Pb$_5$SeS$_4$ (I4/mmm); r²SCAN+rVV10; calculated least direct gap: 0.53 eV; calculated band gap with spin-orbit coupling: 0.05 eV